a free-standing (001) film of 2 cation layers cut from monoclinic (P21/c) Hf0.5Zr0.5O2, Hf and Zr in alternate planes, with 2 × (O replaced by 2 F) on each face per 27 Å² cell by r2SCAN+rVV10 (remark: not checked against measurements) → bulk-referenced out-of-plane strain between cation planes 1 and 2 (labeled from the higher-vacuum-level side) 1.9 %
WC [P-6m2], Pt on C's site, rich limits set by the pure elements or spontaneous vacancies, ignoring other compounds by RPBE on r2SCAN geometries (remark: not checked against measurements) → dissolution energy of Pt from bulk Pt (W-rich) 7.52 eV, dissolution energy of Pt from bulk Pt (C-rich) 7.93 eV